First-principles data

## Al$_{3}$CuCo (Cmcm)
r²SCAN results
density: 4.84 g/cm³
cohesive energy: 4.20 eV/atom
states at Fermi level: 0.37 per eV per atom

## RuBa$_{4}$Si (P4/nmm)
r²SCAN results
density: 3.88 g/cm³
cohesive energy: 3.50 eV/atom
states at Fermi level: 0.36 per eV per atom

## CuBaRb$_{2}$ (P$\bar{3}$m1)
LDA results
density: 3.02 g/cm³
energy above competing phases: 19 meV/atom
states at Fermi level: 0.76 per eV per atom

## GeSi$_{3}$S$_{8}$ (P$\bar{4}$)
r²SCAN+rVV10 results
density: 2.59 g/cm³
energy above competing phases: 4 meV/atom
cohesive energy: 4.25 eV/atom

## aluminum antimonide (P6$_{3}$mc)
r²SCAN+rVV10 results
density: 4.23 g/cm³
energy above competing phases: -235 meV/atom
cohesive energy: 3.50 eV/atom
experimental value: AlSb (F-43m): density 4.28 g/cm³, cohesive energy 652 kJ/mol (heats of formation)

## Sn$_{3}$Zn$_{4}$O$_{10}$ (Pmn2$_{1}$)
r²SCAN results
density: 6.37 g/cm³
energy above competing phases: 18 meV/atom
cohesive energy: 4.33 eV/atom

## 6H-GaAs (P63mc)
r²SCAN+rVV10 results
density: 5.34 g/cm³
energy above competing phases: -437 meV/atom
cohesive energy: 3.48 eV/atom
experimental value: GaAs (F-43m): density 5.3165 g/cm³ (300 K); GaAs (zincblende, F-43m): cohesive energy 3.25 eV per atom

## Al$_{7}$MgCu$_{24}$S$_{32}$ (P$\bar{4}$3m)
r²SCAN results
density: 3.99 g/cm³
energy above competing phases: 20 meV/atom
cohesive energy: 3.98 eV/atom
states at Fermi level: 0.74 per eV per atom

## W5MoO12 (P212121)
r²SCAN+U results
density: 10.21 g/cm³

## WTaSi$_{4}$ (P4/nmm)
r²SCAN results
density: 9.48 g/cm³
cohesive energy: 6.11 eV/atom
states at Fermi level: 0.176 per eV per atom

## Zn$_{5}$CdCu$_{6}$ (P$\bar{3}$m1)
r²SCAN results
density: 8.71 g/cm³
cohesive energy: 2.71 eV/atom
states at Fermi level: 0.228 per eV per atom

## lanthanum metaborate (R3)
r²SCAN results
density: 5.08 g/cm³
energy above competing phases: 27 meV/atom
cohesive energy: 6.91 eV/atom
experimental value: LaB3O6 (monoclinic, C2/c): density 4.18 g/cm³ (single crystal)

## Co2OsGe4 (I41/a)
r²SCAN results
density: 9.92 g/cm³
energy above competing phases: 49 meV/atom
cohesive energy: 4.76 eV/atom
states at Fermi level: 0.05 per eV per atom

## VCuTlCs$_{2}$Te$_{4}$ (Pna2$_{1}$)
r²SCAN results
density: 5.31 g/cm³
energy above competing phases: 10 meV/atom
cohesive energy: 3.07 eV/atom

## Pt$_{2}$Mo (Immm)
r²SCAN results
density: 17.81 g/cm³
energy above competing phases: -70 meV/atom
cohesive energy: 6.03 eV/atom
states at Fermi level: 0.60 per eV per atom

## germanium monoselenide (Cmcm)
r²SCAN+rVV10 results
density: 4.79 g/cm³
energy above competing phases: 30 meV/atom
cohesive energy: 3.59 eV/atom
states at Fermi level: 0.07 per eV per atom
experimental value: GeSe (Pnma): density 5.6 g/cm³, cohesive energy 642 kJ/mol (heats of formation)

## Be3TeSe2 (Cmc21)
r²SCAN+rVV10 results
density: 4.61 g/cm³
energy above competing phases: 31 meV/atom
cohesive energy: 4.01 eV/atom

## silver aluminum diselenide (P2$_{1}$3)
r²SCAN+rVV10 results
density: 4.98 g/cm³
energy above competing phases: 53 meV/atom
cohesive energy: 3.74 eV/atom
experimental value: AgAlSe2 (chalcopyrite, I-42d): density 5.07 g/cm³ (X-ray)

## Nb$_{2}$LiO$_{4}$ (P$\bar{3}$m1)
r²SCAN results
density: 5.58 g/cm³
energy above competing phases: 153 meV/atom
cohesive energy: 6.22 eV/atom
states at Fermi level: 0.38 per eV per atom

## Au$_{3}$LuO$_{6}$ (C2/m)
r²SCAN results
density: 10.30 g/cm³
energy above competing phases: -25 meV/atom
cohesive energy: 4.28 eV/atom

## AuScS2 (R-3m)
r²SCAN+rVV10 results
density: 5.68 g/cm³
energy above competing phases: 37 meV/atom
cohesive energy: 4.91 eV/atom

## Tc5Si3 (Pbam)
r²SCAN results
density: 8.96 g/cm³
energy above competing phases: 187 meV/atom
cohesive energy: 5.93 eV/atom
states at Fermi level: 0.89 per eV per atom
experimental value: Tc5Si3 (phase not stated): density 8.968 g/cm³ (X-ray)

## LuY2ScGa2Sb2O14 (C2/m)
r²SCAN results
density: 6.49 g/cm³
cohesive energy: 5.83 eV/atom

## RuCoP$_{2}$ (Pmn2$_{1}$)
r²SCAN results
density: 7.35 g/cm³
energy above competing phases: 25 meV/atom
cohesive energy: 5.01 eV/atom
states at Fermi level: 0.24 per eV per atom